Within r2SCAN+rVV10, a-(HfO₂)₀.₅₇(TiO₂)₀.₂₃(MgO)₀.₂ (remark: a learned potential made the glass; this method failed its lab check; its conductivities tend to be low) is found to have a κAF at 100 K of 0.397 W m⁻¹ K⁻¹, a κAF at 150 K of 0.569 W m⁻¹ K⁻¹, a κAF at 200 K of 0.701 W m⁻¹ K⁻¹, a κAF at 250 K of 0.799 W m⁻¹ K⁻¹, a κAF at 400 K of 0.958 W m⁻¹ K⁻¹ and a κAF at 500 K of 1.01 W m⁻¹ K⁻¹. Within r2SCAN+rVV10, a-(La₂O₃)₀.₄(Ta₂O₅)₀.₃₅(Al₂O₃)₀.₂₅ (remark: a learned potential made the glass; this method failed its lab check; its conductivities tend to be low) is found to have a κAF at 600 K of 0.845 W m⁻¹ K⁻¹.